With r2SCAN meta-GGA, we obtain for an Al_Ru substitutional defect at the Σ7 (321)[-111] symmetric tilt GB in RuAl (CsCl type) (in place of an ruthenium atom 2.9 Å from the boundary plane, one antisite atom per 1.00 nm²) (remark: not checked against measurements) a solute segregation energy, referenced to a substitutional site in bulk RuAl (negative values favour segregation) of -0.09 eV.